Compound & System & Method & Remark & Result \\
\hline
gas-phase reaction LiCp → Li + Cp & - & ωB97M-V//PBE0-D3(BJ) & not checked against measurements & bond dissociation enthalpy at 298 K 365.1 kJ/mol; Gibbs energy of reaction at 298 K and 1 bar 320 kJ/mol; Gibbs energy of reaction at 500 K and 1 bar 289 kJ/mol; Gibbs energy of reaction at 700 K and 1 bar 259 kJ/mol \\
rutile MgF2 & interstitial Zn (Zn_i) & DD-RSH-CAM & - & distance from the Zn atom to its nearest neighbour, F (charge +1) 1.94 Å; distance from the Zn atom to its nearest neighbour, F (charge 0) 2.26 Å \\
hydroxylated α-cristobalite SiO2(101) (single silanols, 4.9 OH/nm²) & surface O atom (bonded to Si, and to Ta of the adsorbate; 0.3 Å below the adsorbate-free surface's top heavy atom) beside the adsorbed product of the step O-TaCl4* + SiH4 → O-TaHCl3* + SiH3Cl (earlier: TaCl5 binds at O-H and loses Cl as HCl), at a coverage of 0.61/nm² & PBEsol ΔSCF on r2SCAN+rVV10 geometries & its lab check passed, but had no case like this; the product may have lower forms & core-level O 1s binding energy (from the vacuum level of the adsorbate-free surface, calibrated to one measured line) 537.68 eV; core-level O 1s binding-energy shift (relative to the substrate's own line) -0.26 eV \\
surface reaction TaCl2_ads + H_ads → TaCl_ads + HCl_ads on Si-terminated TaSi2(10-12) & - & harmonic transition-state theory on optB88-vdW//rev-vdW-DF2 & the same calculation in rev-vdW-DF2 missed its lab check on barriers & log10 of the forward rate constant in s⁻¹ (200 °C, per site at unit coverages) -2.5; log10 of the forward rate constant in s⁻¹ (300 °C, per site at unit coverages) 0.3; log10 of the forward rate constant in s⁻¹ (400 °C, per site at unit coverages) 2.3; log10 of the backward rate constant in s⁻¹ (300 °C, per site at unit coverages) 10.3 \\
gaseous RhH2Cl & name: chlorodihydridorhodium & binary-encounter-Bethe (BEB) theory on Hartree-Fock orbitals with an ωB97M-V threshold & not checked against measurements; Hartree-Fock's electronic state may differ from DFT's; a species has a lower, rearranged form & electron-impact ionization rate coefficient (Maxwellian electrons, kT = 2 eV) 3.3e-16 m³/s; electron-impact ionization rate coefficient (Maxwellian electrons, kT = 3 eV) 2.5e-15 m³/s; electron-impact ionization rate coefficient (Maxwellian electrons, kT = 5 eV) 1.5e-14 m³/s; electron-impact ionization rate coefficient (Maxwellian electrons, kT = 10 eV) 7.3e-14 m³/s \\
sigma 9 asymmetric [1-10] tilt boundary between the (552) and (-1-12) faces of two fcc Ir grains & - & LAK + Landauer transport & the same calculation in r2SCAN missed its lab check & specific resistance 0.634 fΩ m²; mean electron reflection probability (incident from the (552) grain) 55.2 %; mean electron reflection probability (incident from the (-1-12) grain) 55.6 %; Landauer conductance per area 0.8736 ×10¹⁵ S/m² \\
gas-phase reaction PMe2(OH) → PMe2 + OH & - & r2SCAN-D4//PBE0-D3(BJ) & not checked against measurements & bond dissociation enthalpy at 298 K 384.7 kJ/mol \\
Ti in place of one Al atom 4.3 Å below the Al/Rh-terminated RhAl(110) surface & - & RPBE on rescaled rev-vdW-DF2 geometries & the same calculation in rev-vdW-DF2 missed its lab check on pure metals & substitution energy (Ti taken from solid Ti, Al returned to solid Al) 0.37 eV \\
amorphous InGaZnO4 surface with 6.9 OH nm⁻² & etch step *In + *OH + HCl(g) → *In-Cl + H2O(g) (HCl turning OH into H2O, with its Cl going to In), A = 1.16 nm² per surface cell & r2SCAN+rVV10 & one patch of a glass that a learned potential made; the surface is metastable, as it has a lower form & length of the new In-Cl bond in the product 2.44 Å \\
reaction Mo((CH3)3CN)2(N(CH3)2)2* → Mo((CH3)3CN)2(CH3NCH2)(N(CH3)2)* + H* on Mo(111) & - & harmonic transition-state theory on rev-vdW-DF2 & this method missed its lab check on barriers & log10 of the forward rate constant in s⁻¹ (200 °C) 12.4; log10 of the forward rate constant in s⁻¹ (300 °C) 12.5; log10 of the forward rate constant in s⁻¹ (400 °C) 12.5; log10 of the backward rate constant in s⁻¹ (300 °C, per site at unit coverages) 3.7; log10 of the reaction probability per collision from the gas (300 °C) 0.0 \\
pristine (100) surface of TiN & reaction [C5H4N]* + Mo(PhEt)2 → [C5H4N]Mo(PhEt)* + PhEt (Mo(PhEt)2 = bis(ethylbenzene)molybdenum) at a full inhibitor layer of pyridine (bound by pyridine → C5H4N* + ½ H2; 4.5 per nm²), less one molecule per cell,, slab cell with a surface area of 1.78 nm² & rev-vdW-DF2//r2SCAN+rVV10 & not checked against measurements; a structure isn't fully relaxed; from a constrained structure, not a true saddle & transition-state energy (relative to the separated reactants) 2.06 eV \\
the reaction Co(acac)3(g) + SiCl4(g) + 7/2 H2(g) → CoSi(s) + 6 C2H4(g) + 3 CO2(g) + 4 HCl(g) & acac: acetylacetonate & ωB97M(2) with measured sublimation enthalpies and rev-vdW-DF2's formation energy of the solid & the same calculation in ωB97M-V missed its lab check & reaction enthalpy at 298 K 5.58 eV \\